crystal & case & theory & remark & result \\
\hline
attack of aqueous F⁻, accompanied by NH4⁺, on SiO2 (modeled by the SiF3-OSi(OH)3 cluster) with rupture of the Si–O bond & 3 additional explicit water molecules, 1 M preassociated etchant, associative pathway & LC-ωPBE-D3(BJ)/SMD//B3LYP-D4 & this method missed its lab check & Gibbs energy of the reactant complex relative to the separated reactants (25 °C) 11.3 kJ/mol; Gibbs energy of the first transition state relative to the separated reactants (Si-F forms, 25 °C) 16.2 kJ/mol; Gibbs energy of the first intermediate relative to the separated reactants (adduct, 25 °C) -34.5 kJ/mol; Gibbs energy of the second transition state relative to the separated reactants (Si-O forms, 25 °C) -10.9 kJ/mol; Gibbs energy of the second intermediate relative to the separated reactants (adduct, 25 °C) -28.3 kJ/mol; Gibbs energy of the third intermediate relative to the separated reactants (adduct, 25 °C) 1.9 kJ/mol \\
aqueous-phase Si–O bond scission by H3PO4 + H3O⁺ in the SiO2 model cluster Si(OH)F2-OSiH3 & 3 additional explicit water molecules, 1 M preassociated etchant, associative pathway & ωB97M-V/C-PCM//B3LYP-D4 & this method missed its lab check & Gibbs energy of the reactant complex relative to the separated reactants (25 °C) 34.7 kJ/mol; Gibbs energy of the first transition state relative to the separated reactants (Si-O forms, 25 °C) 40.5 kJ/mol; Gibbs energy of the first intermediate relative to the separated reactants (adduct, 25 °C) 30.9 kJ/mol; Gibbs energy of the second transition state relative to the separated reactants (H transfer, 25 °C) 69.4 kJ/mol; Gibbs energy of the second intermediate relative to the separated reactants (adduct, 25 °C) 56.6 kJ/mol; Gibbs energy of the third transition state relative to the separated reactants (Si-O breaks, 25 °C) 59.4 kJ/mol \\
aqueous cleavage of the Si-O bond of Si(C3H7)(OH)2-OSiH3 (a cluster model of a low-k film or a silane's monolayer) by acid hydrolysis with H3O⁺ & 3 additional explicit water molecules, 1 M etchant, associative mechanism & LC-ωPBE-D3(BJ)/SMD//B3LYP-D4 & this method missed its lab check; probably too high, as the hydronium must stay beside the bond & Gibbs energy of the reactant complex relative to the separated reactants (25 °C) 33.0 kJ/mol; Gibbs energy of the intermediate relative to the separated reactants (adduct, 25 °C) 91.1 kJ/mol; Gibbs energy of the second transition state relative to the separated reactants (Si-O breaks and H transfer, 25 °C) 90.8 kJ/mol; Gibbs energy of the product complex relative to the separated reactants (25 °C) 52.6 kJ/mol \\
the aqueous cleavage of the Sn-O bond of Sn(CH3)(OH)2-OSn(OH)2CH3 (a cluster model of a tin-oxo resist) by Cl⁻ & 3 further explicit waters, etchant at 1 mol/L, a path on which the metal first binds the new group & LC-ωPBE-D3(BJ)/SMD//B3LYP-D4 & this method missed its lab check; includes the metal's uptake of water; the metal may hold too few waters; forms with a further bridge, which can be much lower, were left out & Gibbs energy of the reactant complex relative to the separated reactants (25 °C) 4.9 kJ/mol; Gibbs energy of the intermediate relative to the separated reactants (with the bond whole and a new group other than water on the metal, 25 °C) -23.5 kJ/mol; Gibbs energy of the second transition state relative to the separated reactants (Sn-O breaks, 25 °C) 7.9 kJ/mol; Gibbs energy of the product complex relative to the separated reactants (25 °C) -6.6 kJ/mol \\
reaction of the NH2O⁻ anion with Si(OSiH3)2(OH)–OSiH3 (model compound for SiO2) that cleaves the Si–O linkage in water & 3 additional explicit water molecules, 1 M etchant, associative mechanism & LC-ωPBE-D3(BJ)/SMD//B3LYP-D4 & this method missed its lab check & Gibbs energy of the reactant complex relative to the separated reactants (25 °C) -25.4 kJ/mol; Gibbs energy of the first transition state relative to the separated reactants (Si-O forms and 2 H transfers, 25 °C) 38.4 kJ/mol; Gibbs energy of the first intermediate relative to the separated reactants (adduct, 25 °C) -5.1 kJ/mol; Gibbs energy of the second transition state relative to the separated reactants (Si-O forms, 25 °C) 42.2 kJ/mol; Gibbs energy of the second intermediate relative to the separated reactants (adduct, 25 °C) 27.5 kJ/mol; Gibbs energy of the third transition state relative to the separated reactants (Si-O breaks and H transfer, 25 °C) 30.4 kJ/mol \\
the aqueous cleavage of the Si-Ge bond of SiH2(GeH3)-GeH3 (a cluster model of SiGe) by HF with H3O⁺ & 3 further explicit waters, etchant at 1 mol/L, its parts already together, direct path with no adduct & ωB97M-V/C-PCM//B3LYP-D4 & this method missed its lab check & Gibbs energy of the reactant complex relative to the separated reactants (25 °C) 47.7 kJ/mol; Gibbs energy of the transition state relative to the separated reactants (Si-F forms, Si-Ge breaks and 3 H transfers, 25 °C) 157.1 kJ/mol; Gibbs energy of the product complex relative to the separated reactants (25 °C) -22.9 kJ/mol \\
aqueous cleavage of the Si-O bond of Si-OH at a corner of the cage Si4O6, whose other corners bear H (a cluster model of SiO2) by F⁻ & 3 additional explicit water molecules, 1 M etchant, associative mechanism & PBE0-D3(BJ)/SMD//B3LYP-D4 & this method missed its lab check & Gibbs energy of the reactant complex relative to the separated reactants (25 °C) 8.9 kJ/mol; Gibbs energy of the first transition state relative to the separated reactants (Si-F forms, 25 °C) 39.1 kJ/mol; Gibbs energy of the first intermediate relative to the separated reactants (adduct, 25 °C) 2.9 kJ/mol; Gibbs energy of the second transition state relative to the separated reactants (Si-O forms, 25 °C) 27.5 kJ/mol; Gibbs energy of the second intermediate relative to the separated reactants (adduct, 25 °C) 20.8 kJ/mol; Gibbs energy of the third transition state relative to the separated reactants (3 H transfers, 25 °C) 46.8 kJ/mol \\
aqueous cleavage of the Si-N bond of Si(OH)3-NHSiH3 (a cluster model of silicon nitride) by H2O2 (keeping its O-O bond) & 3 additional explicit water molecules, 1 M etchant, associative mechanism & PBE0-D3(BJ)/SMD//B3LYP-D4 & this method missed its lab check & Gibbs energy of the reactant complex relative to the separated reactants (25 °C) 13.5 kJ/mol; Gibbs energy of the first intermediate relative to the separated reactants (adduct, 25 °C) 84.2 kJ/mol; Gibbs energy of the second intermediate relative to the separated reactants (adduct, 25 °C) 25.6 kJ/mol; Gibbs energy of the third transition state relative to the separated reactants (Si-N breaks, 25 °C) 40.6 kJ/mol; Gibbs energy of the product complex relative to the separated reactants (25 °C) -1.9 kJ/mol \\
cleavage of the Si–N bond of the silicon nitride cluster model Si(NH2)2F-NHSiH3 by HF in aqueous solution & 4 additional explicit water molecules, 1 M etchant, associative mechanism & ωB97M-V/SMD//B3LYP-D4 & this method missed its lab check & Gibbs energy of the reactant complex relative to the separated reactants (25 °C) 15.1 kJ/mol; Gibbs energy of the first transition state relative to the separated reactants (Si-F forms, 25 °C) 19.8 kJ/mol; Gibbs energy of the first intermediate relative to the separated reactants (adduct, 25 °C) -46.5 kJ/mol; Gibbs energy of the second transition state relative to the separated reactants (Si-O forms, 25 °C) 7.9 kJ/mol; Gibbs energy of the second intermediate relative to the separated reactants (adduct, 25 °C) 1.5 kJ/mol; Gibbs energy of the third transition state relative to the separated reactants (2 H transfers, 25 °C) 9.5 kJ/mol \\
aqueous Si-N bond scission in Si(NHSiH3)2(OH)-NHSiH3 (a cluster representing silicon nitride) by HF in the presence of H3O⁺ & 3 additional explicit water molecules, 1 M preassociated etchant, associative pathway & LC-ωPBE-D3(BJ)/SMD//B3LYP-D4 & this method missed its lab check & Gibbs energy of the reactant complex relative to the separated reactants (25 °C) 8.7 kJ/mol; Gibbs energy of the first transition state relative to the separated reactants (Si-F forms and 2 H transfers, 25 °C) 32.8 kJ/mol; Gibbs energy of the first intermediate relative to the separated reactants (adduct, 25 °C) -12.5 kJ/mol; Gibbs energy of the second transition state relative to the separated reactants (H transfer, 25 °C) -14.5 kJ/mol; Gibbs energy of the second intermediate relative to the separated reactants (adduct, 25 °C) -30.5 kJ/mol; Gibbs energy of the third transition state relative to the separated reactants (Si-N breaks, 25 °C) -3.0 kJ/mol \\
aqueous-phase oxidation by H2O2 of the Si-H bond in silicon modeled as a SiH2(SiH3)-H cluster & one-step oxidation, [etchant] = 1 M, 3 extra explicit H2O & ωB97M-V/C-PCM//B3LYP-D4 & this method missed its lab check & Gibbs energy of the reactant complex relative to the separated reactants (25 °C) 35.5 kJ/mol; Gibbs energy of the transition state relative to the separated reactants (Si-O forms, H-O forms, Si-H breaks and O-O breaks, 25 °C) 148.0 kJ/mol; Gibbs energy of the product complex relative to the separated reactants (25 °C) -389.3 kJ/mol \\
aqueous cleavage of the Si-Si bond of SiF-Si under the dimer of a nine-atom cage cut from Si(100) and capped with H (a cluster model of silicon) by water & direct mechanism in pure water, no adduct, 3 extra explicit H2O & ωB97M-V/C-PCM//B3LYP-D4 & this method missed its lab check & Gibbs energy of the reactant complex relative to the separated reactants (25 °C) 31.4 kJ/mol; Gibbs energy of the intermediate relative to the separated reactants (with the bond broken and a new group on the center, 25 °C) 87.3 kJ/mol; Gibbs energy of the second transition state relative to the separated reactants (2 H transfers, 25 °C) 87.1 kJ/mol; Gibbs energy of the product complex relative to the separated reactants (25 °C) -70.6 kJ/mol \\
wet-etch reaction in which aqueous F⁻ breaks the Si-Si bond of silicon modeled as a Si(OH)3-SiH3 cluster & 4 additional explicit water molecules, 1 M etchant, associative mechanism & DLPNO-CCSD(T)/CBS//B3LYP-D4 plus ωB97M-V/SMD solvation & this method missed its lab check & Gibbs energy of the reactant complex relative to the separated reactants (25 °C) 12.8 kJ/mol; Gibbs energy of the first transition state relative to the separated reactants (Si-F forms, 25 °C) 44.6 kJ/mol; Gibbs energy of the first intermediate relative to the separated reactants (adduct, 25 °C) 24.5 kJ/mol; Gibbs energy of the second transition state relative to the separated reactants (Si-Si breaks, 25 °C) 49.9 kJ/mol; Gibbs energy of the second intermediate relative to the separated reactants (with the bond broken and a new group on the center, 25 °C) 20.6 kJ/mol; Gibbs energy of the third transition state relative to the separated reactants (H transfer, 25 °C) 21.8 kJ/mol \\
the aqueous cleavage of the Si-H bond of SiH(GeH3)2-H (a cluster model of SiGe) by OH⁻ & 3 further explicit waters, etchant at 1 mol/L, associative path & r2SCAN-D4/SMD//B3LYP-D4 & this method missed its lab check & Gibbs energy of the reactant complex relative to the separated reactants (25 °C) 30.9 kJ/mol; Gibbs energy of the first transition state relative to the separated reactants (Si-O forms, 25 °C) 53.2 kJ/mol; Gibbs energy of the first intermediate relative to the separated reactants (adduct, 25 °C) 25.9 kJ/mol; Gibbs energy of the second transition state relative to the separated reactants (Si-H breaks, 25 °C) 67.6 kJ/mol; Gibbs energy of the second intermediate relative to the separated reactants (with the bond broken and a new group on the center, 25 °C) 50.6 kJ/mol; Gibbs energy of the product complex relative to the separated reactants (25 °C) -61.7 kJ/mol \\
the aqueous cleavage of the Si-O bond of Si(OH)3-OPO(OH)2 (a cluster model of phosphosilicate glass) by HF with H3O⁺ & 3 further explicit waters, etchant at 1 mol/L, its parts already together, associative path & DLPNO-CCSD(T)/CBS//B3LYP-D4 plus ωB97M-V/SMD solvation & this method missed its lab check & Gibbs energy of the reactant complex relative to the separated reactants (25 °C) 10.6 kJ/mol; Gibbs energy of the first transition state relative to the separated reactants (Si-F forms and 2 H transfers, 25 °C) 39.9 kJ/mol; Gibbs energy of the first intermediate relative to the separated reactants (adduct, 25 °C) -16.7 kJ/mol; Gibbs energy of the second transition state relative to the separated reactants (H transfer, 25 °C) 1.9 kJ/mol; Gibbs energy of the second intermediate relative to the separated reactants (adduct, 25 °C) -9.8 kJ/mol; Gibbs energy of the third transition state relative to the separated reactants (Si-O breaks, 25 °C) -1.0 kJ/mol \\
reaction of the OH⁻ anion with SiH(SiH3)2–GeH3 (model compound for SiGe) that cleaves the Si–Ge linkage in water & 3 additional explicit water molecules, 1 M etchant, associative mechanism & PBE0-D3(BJ)/SMD//B3LYP-D4 & this method missed its lab check & Gibbs energy of the reactant complex relative to the separated reactants (25 °C) 31.7 kJ/mol; Gibbs energy of the first transition state relative to the separated reactants (Si-O forms, 25 °C) 57.2 kJ/mol; Gibbs energy of the first intermediate relative to the separated reactants (adduct, 25 °C) 30.1 kJ/mol; Gibbs energy of the second transition state relative to the separated reactants (Si-Ge breaks, 25 °C) 62.7 kJ/mol; Gibbs energy of the second intermediate relative to the separated reactants (with the bond broken and a new group on the center, 25 °C) 23.7 kJ/mol; Gibbs energy of the third transition state relative to the separated reactants (H transfer, 25 °C) 40.2 kJ/mol \\